Computed values

PBEsol on r²SCAN geometries predicts that an extra Na atom in porous organosilicate dielectric (SiCOH) with 2 CH3 : 3 Si (q = 0, average of the lowest-energy sites of the cells) (remark: not checked against measurements; the glass is a bond-switching model) has a dissolution energy relative to bulk Na of 0.85 eV and an E_sol vs. isolated Na atom of -0.30 eV.
r2SCAN predicts that an extra Li atom in amorphous Si4O5N2 (charge 0, mean over cells' lowest sites) (remark: not checked against measurements; a learned potential made the glass; charge or spin leaves the guest in some cells) has a dissolution energy relative to bulk Li of -1.07 eV and an E_sol vs. isolated Li atom of -2.64 eV.
r²SCAN+rVV10 on r²SCAN geometries predicts that one Ru interstitial in hydrogenated amorphous silicon carbide, a-SiC:H, at 42% H (defect charge +1, EF at mid-gap, mean over cells (lowest-energy site in each)) (remark: not checked against measurements; the glass is a bond-switching model) has a dissolution energy relative to bulk Ru of 2.45 eV and an E_sol vs. isolated Ru atom of -4.22 eV.
PBEsol on r²SCAN geometries gives interstitial Sn in ZrN [Fm3̄m] (remark: not checked against measurements; it pushes an atom of N off its site) a dissolution energy of Sn, referenced to bulk Sn of 12.31 eV.
rev-vdW-DF2 on r²SCAN+rVV10 geometries predicts that one H2O molecule in Si₄O₅N₂ with an amorphous structure (site of lowest insertion energy in one supercell, nearest atom of the unperturbed glass 2.82 Å from its center, tightest contact H–O 2.04 Å) (remark: not checked against measurements; a learned potential made the glass; for the intact gas, which may also react with the glass) has an incorporation energy relative to the isolated gas species (negative if bound) of -0.51 eV.
RPBE on r²SCAN geometries gives a Co dopant on a C site in AlTi₂C [P6₃/mmc] (remark: not checked against measurements) a Co impurity formation energy, referenced to bulk Co and diamond of 5.10 eV.
r²SCAN on r²SCAN+rVV10 geometries gives one He atom in Si₄₀C₄₄H₆₀ model of a-SiC:H at 42 at% H (site of lowest insertion energy in one supercell, nearest atom of the unperturbed glass 2.31 Å from its center, tightest contact He–H 2.35 Å) (remark: not checked against measurements; the glass is a bond-switching model) an incorporation energy relative to the isolated gas species (negative if bound) of 0.04 eV.
rev-vdW-DF2 on r²SCAN+rVV10 geometries gives one H2O molecule in Si₂N₂O with an amorphous structure (site of lowest insertion energy in one supercell, nearest atom of the unperturbed glass 2.35 Å from its center, tightest contact H–O 1.79 Å) (remark: not checked against measurements; a learned potential made the glass; for the intact gas, which may also react with the glass) an incorporation energy relative to the isolated gas species (negative if bound) of -0.38 eV.